DFT results

Task: estimate the DFT (PBE) result for Ca2Mn2SbAs2 [C2/m].
Answer: net magnetic moment 0.00 μB/atom